Task: estimate the r²SCAN result for NaAcPb2Se2S2 (Imm2).
Answer: mean atomic volume 28.3 Å³/atom

Q: What does DFT-LDA give for ScPbIO6 (P312)?
A: The effective mass of electrons is 0.62 m_e.

Q: What does rVV10 give for SnPt2STe4Se (Cm)?
A: The heat of formation is -0.28 eV/atom.

Task: estimate the rVV10 result for Ga4TeS3 (Cm).
Answer: isotropic shear modulus μ (Hill approximation) 16.26 GPa, isotropic Young's modulus in the Voigt–Reuss–Hill (VRH) scheme 41.39 GPa and Poisson's ratio (Hill) 0.273